Q: What does r2SCAN+rVV10 give for OsHCl6 (C2/m, No. 12)?
A: The unit-cell parameter a is 6.174 Å, the unit cell dimension b is 10.47 Å and the lattice constant c is 6.025 Å.

Q: What does HSE06 give for Ir4Mn (110) (I4/m, No. 87) (12.7 Å film) (remark: not the ground state)?
A: The magnetization M is 0.84 Bohr magnetons per atom.

Q: What does PBEsol give for In2NiY (001) (Cmcm, No. 63) (14.5 Å film)?
A: The work function Φ is 4.11 eV.

Q: What does LDA give for a sheet of AlInS3 (C2/m, No. 12) (2 layers)?
A: The valence band maximum below the vacuum level is 6.72 eV.

Task: estimate the HSEsol result for ordered Ge0.5Si0.5O2 (010) (Cmmm, No. 65) (6.1 Å film).
Answer: valence band maximum below the vacuum level 9.27 eV

Task: estimate the PBEsol result for Mo3Hf2Si4 (P21/c, No. 14).
Answer: density of states within about 0.4 eV of the Fermi energy 0.552 states/eV per atom, Voigt–Reuss–Hill shear modulus 105.8 GPa, aggregate Young's modulus Y (VRH) 270.9 GPa, Hill-averaged Poisson ratio 0.280, isotropic aggregate VP 6.137 km/s and polycrystalline shear wave velocity 3.390 km/s

Q: What does optB86b-vdW+SOC give for V3TiS8 (Immm, No. 71)?
A: The calculated bandgap is 0.00 eV.

Task: estimate the PBEsol result for N substituting for O in Sn2OF5 (C2/m) (1 in 4) (remark: doubtful).
Answer: substitutional energy 4.49 eV

Q: What does MS1 give for GeSiN2O (Cc)?
A: The calculated minimum direct energy gap is 4.458 eV.

Q: What does HSE06 give for AlAuTi (11-20) (P63/mmc, No. 194) (6.6 Å film)?
A: The work function Φ is 4.75 eV.

Q: What does PET-OMat-S (machine-learned potential) give for CuNiLaCa (110) (Amm2, No. 38) (5.7 Å film)?
A: The surface energy γ is 0.47 J/m2.

Q: What does PBEsol give for substitutional Cr on the vanadium site (Cr_V) in alpha-copper(II) orthovanadate (P-1, No. 2) (1 in 4)?
A: The density of states within about 0.4 eV of the Fermi energy is 0.360 states/eV per atom, the spin polarisation of the electronic states near the Fermi level is -28.65 %, the total spin magnetic moment of the cell is 1.532 μ_B and the maximum spin magnetic moment on a single atom is 0.494 μ_B.